Calculated properties

DFT (r2SCAN) gives a tetragonal Ag9Cu(110) slab (space group P4/m) (4.5 Å slab) a mean nearest-neighbor separation of 2.733 Å, a film thickness (nucleus to nucleus) of 3.475 Å and a shortest interatomic contact of 2.656 Å. r2SCAN+SOC gives the point defect Cu_Pt[0] (next to 8 Al and 2 Ir) in orthorhombic IrPt2CuAl8 (space group C222) (simulation box of 36 atoms) a D(E) averaged from about 0.4 eV below to about 0.4 eV above E_F of 0.384 states/eV per atom. DFT (r2SCAN) gives a HfGa2-type TiAl2(001) slab (6.0 Å slab) a surface energy γ of 1.72 J/m2. DFT-PBEsol predicts that the point defect Rh_Ca[0] in cubic Ca2Rh6B (space group Fm-3m) (relative to the pure elements, supercell of 36 atoms) has an E_f of 0.82 eV.